Calculated properties

r2SCAN predicts that Ti at the Σ5 (210)[001] symmetric tilt grain boundary in bcc W (one solute atom per 0.90 nm²) (remark: not checked against measurements) has a free-surface segregation energy from a substitutional site in bulk W (negative if bound) (solute at its most stable site on either fracture surface) of -0.78 eV.